hexagonal Ni3N; r2SCAN meta-GGA; energy of formation 0.03 eV/atom
tetragonal Ga2SeO6 (space group P42/mnm, tetragonal); r2SCAN+rVV10; energy of formation -1.45 eV/atom